Calculated properties

r2SCAN+rVV10 gives K₂(SO₃F)(HSO₄)·2H₂O (#7) a volume of 12.4 Å³/atom.
the RPA on the volume (on PBEsol's orbitals) predicts that Na₂MgGeO₄ (#7) has a volume by the RPA of 13.41 Å³ per atom.
LDA gives LuCo2Al (Fm-3m) a net magnetic moment of 0.00 μB/atom.
r²SCAN predicts that Sr₂MgIrO₆ (strontium magnesium iridium oxide) (#87) has a volume of 12.2 Å³/atom.
r²SCAN predicts that Ti₁₁Ag₆ intermetallic (#139) has a net magnetic moment of 0.00 μB/atom.
r²SCAN predicts that CeAuSn intermetallic (#216) has a shear modulus of 32 GPa and a Young's modulus of 85 GPa.
r²SCAN gives Sr₂Rh intermetallic (#140) a density of 4.97 g/cm³, a cohesive energy of 3.15 eV/atom and a states at Fermi level of 0.63 per eV per atom.
r²SCAN gives ordered Ba₀.₂₅Ca₀.₇₅Se (#164) a density of 4.12 g/cm³ and a cohesive energy of 4.52 eV/atom.
r2SCAN+U predicts that K₂Fe₄O₇ (potassium iron oxide) (#162) has a formation energy of -1.77 eV/atom.
HSE06 gives KInTe₂ (potassium indium telluride) (#122) a net magnetic moment of 0.00 μB/atom.
r2SCAN+rVV10 predicts that Cs2Zn3TeS3 (Cc) has a volume of 27.4 Å³/atom.
r²SCAN predicts that Cu₂HgS₂ (copper mercury sulfide) (#14) has a density of 7.39 g/cm³, an energy above competing phases of 119 meV/atom and a cohesive energy of 2.96 eV/atom.
r2SCAN+U predicts that Rb₂CoO₃ (rubidium cobalt oxide) (#63) has a formation energy of -1.35 eV/atom.
r2SCAN+rVV10 gives Cs₂PbPdBr₆ (cesium lead palladium bromide) (#225) a largest atomic moment of 0.94 μB and a magnetisation of 0.00 T.
PBE predicts that K₂MgSn intermetallic (#194) has a formation energy of -0.16 eV/atom.
r²SCAN gives Rb₂CuO₂ (rubidium copper oxide) (#71) a net magnetic moment of 0.00 μB/atom.